Computed values

1. Si(001)-(2×1) with SB steps having rebonded edges and H passivation away from the reaction site, reaction SiH2Cl2(g) → SiH2Cl* + Cl* (dissociative adsorption) at two neighbouring rebonded atoms at a step's foot (bare Ge and bare Ge), surface cell area 4.73 nm²: r²SCAN+rVV10 TS distance between the Si and Ge atoms that become bonded 2.60 angstrom, TS distance between the Cl and Ge atoms that become bonded 2.46 angstrom, d(Si–Cl) at the TS (bond cleaved) 2.28 angstrom, lower bound on the imaginary mode frequency at the first-order saddle point 88 cm^-1
2. otherwise H-covered Ge(001) with a (2×1) reconstruction, reaction Si4H10(g) → Si2H5* + Si2H5* (dissociative adsorption) at the two atoms of one dimer (bare Ge and bare Ge), surface cell area 2.56 nm²: r²SCAN+rVV10 distance between Si and Ge at the transition state, the shorter of two bonds the reaction forms 2.80 angstrom, distance between Si and Ge at the transition state, the longer of two bonds the reaction forms 3.35 angstrom, TS bond length of the Si–Si bond that is cleaved 2.52 angstrom, lower bound on the imaginary mode frequency at the first-order saddle point 92 cm^-1